Calculated properties

1T-SiTe2 was studied in HSE06+D3(BJ) (remark: doubtful), where its density of states within about 0.4 eV of the Fermi energy equals 0.278 states/eV per atom.